First-principles data

Crystal	Symmetry	System	Functional	Remark	Result
IrCo2Ni	Pmmm	(110) surface, 8.4 Å film	DFT-PBE	not the ground state	density of states within about 0.2 eV of the Fermi level 1.585 states/eV per atom; spin polarisation near the Fermi level -41.42 %; largest spin moment on one atom 1.748 μB
HfNi$_2$Si$_2$	I4/mmm, #139	(100)-oriented surface, 7.4 Å film	WC	-	density of states within about 0.2 eV of the Fermi level 0.819 states/eV per atom
NbTiO$_4$	Cmmm, #65	-	DFT-PBEsol	-	density of states within about 0.2 eV of the Fermi level 0.582 states/eV per atom
CrCo$_2$	I4/mmm, #139	(110)-oriented surface, 10.4 Å film	DFT-PBEsol	doubtful	density of states within about 0.2 eV of the Fermi level 1.761 states/eV per atom
ordered Ta$_{0.8}$Nb$_{0.2}$C	C2/m, #12	(100)-oriented surface, 4.6 Å film	vdW-DF-C09	-	density of states within about 0.2 eV of the Fermi level 0.453 states/eV per atom
Fe$_2$CoPd	P4/mmm, #123	(110)-oriented surface, 5.8 Å film	DFT-PBE	-	density of states within about 0.2 eV of the Fermi level 0.699 states/eV per atom; largest spin moment on one atom 3.007 μB
SbAs	R3m, #160	(11-20)-oriented surface, 4.0 Å film	DFT-PBE	-	density of states within about 0.2 eV of the Fermi level 0.280 states/eV per atom
TiRuAgAl	F-43m, #216	(110)-oriented surface, 8.9 Å film	DFT-PBE	-	density of states within about 0.2 eV of the Fermi level 0.841 states/eV per atom
ScNbPS$_2$	R3m, #160	free-standing 2D crystal, 2 layers	DFT-PBE	-	density of states within about 0.2 eV of the Fermi level 0.439 states/eV per atom
AlCu	P4/mmm	(110) surface, 11.8 Å film	DFT-PBEsol	-	density of states within about 0.2 eV of the Fermi level 0.345 states/eV per atom
Nb	-	(111) surface slab, about 10 Å thick	revPBE	-	density of states within about 0.2 eV of the Fermi level 1.325 states/eV per atom
MoB4	Immm	-	DFT-PBEsol	-	density of states within about 0.2 eV of the Fermi level 0.082 states/eV per atom
NbSe$_2$	P6$_3$/mmc, #194	-	SCAN	-	density of states within about 0.2 eV of the Fermi level 0.878 states/eV per atom
CaGa$_2$	P6$_3$/mmc, #194	(10-10)-oriented surface, 3.9 Å film	DFT (LDA)	-	density of states within about 0.2 eV of the Fermi level 0.761 states/eV per atom
NaHg$_2$	-	(10-10) surface slab, about 14 Å thick, with In for the outermost Hg	BLYP	-	density of states within about 0.2 eV of the Fermi level 0.483 states/eV per atom
rock-salt HfC	Fm-3m, #225	(001)-oriented surface, 11.4 Å film	DFT (LDA)	-	density of states within about 0.2 eV of the Fermi level 0.152 states/eV per atom
AlBNSb	R3m, #160	(11-20)-oriented surface, 8.5 Å film	DFT (LDA)	-	density of states within about 0.2 eV of the Fermi level 0.118 states/eV per atom
MgSc2Al	-	(110) film, about 7 Å thick, with Zn for the outermost Mg	DFT-PBE	-	density of states within about 0.2 eV of the Fermi level 0.990 states/eV per atom
Pt	Fm-3m, #225	(001)-oriented surface, 3.9 Å film	revPBE	-	density of states within about 0.2 eV of the Fermi level 1.870 states/eV per atom
CdAl$_2$	-	(100) surface slab, about 7 Å thick ({110} on the underlying cubic axes), with Li for the outermost Cd	DFT-PBEsol	-	density of states within about 0.2 eV of the Fermi level 0.446 states/eV per atom
V$_2$CN	P4/mmm, #123	(110)-oriented surface, 4.1 Å film	DFT-r2SCAN	-	density of states within about 0.2 eV of the Fermi level 0.979 states/eV per atom
FeCoB	Ima2, #46	(010)-oriented surface, 5.0 Å film	DFT-PBEsol	-	density of states within about 0.2 eV of the Fermi level 0.915 states/eV per atom; spin polarisation near the Fermi level -39.97 %; largest spin moment on one atom 2.560 μB
NbMoS$_4$	Cm, #8	-	DFT-PBE	-	density of states within about 0.2 eV of the Fermi level 0.491 states/eV per atom
YNi$_2$Si$_2$	I4/mmm, #139	(100)-oriented surface, 5.9 Å film	DFT-PBE	-	density of states within about 0.2 eV of the Fermi level 0.600 states/eV per atom